DFT results

- non-crystalline In–Ga–Zn oxide with [In]:[Ga]:[Zn] = 4:1:1, In atom (with a share of the trapped electrons; neighbours O at 2.10, 2.13 and 2.14 Å; nearest metal In at 2.74 Å; 3.69 Å from the defect) at interstitial H (charge -1; as a hydroxyl; nearest metals Zn at 2.5 Å, In at 2.5 Å, In at 2.7 Å, In at 2.8 Å and In at 3.0 Å): r2SCAN meta-GGA (remark: a learned potential made the glass; metals trap two of the electrons, and in HSE06 such forms are almost never as stable as charge +1; includes a lasting rearrangement of the glass) increase in s-electron count within the atomic sphere relative to the same atom without the defect 0.12
- orthorhombic Mo₂C [Pbcn], Cr diffusing interstitially, axes a < c < b: r2SCAN meta-GGA Bader charge of Cr in the lowest-energy configuration 0.54 e, magnetic moment of the chromium atom in the minimum-energy configuration 0 μ_B, ΔV_rel (ground state) 11.2 Å3, shortest Cr-C distance in the lowest-energy state 2.13 Å, shortest Cr-Mo distance in the lowest-energy state 2.16 Å